Calculated properties

compound, space group, case, functional, mean distance to the nearest neighbour [Å], shortest distance from As to its first shell of neighbours [Å], longest distance from As to its first shell of neighbours [Å]
trigonal AsGe2SbTe5, No. 156, "+1.5% (0001) biaxial strain, out-of-plane dimension fixed", rev-vdW-DF2, 2.981, 2.889, 3.074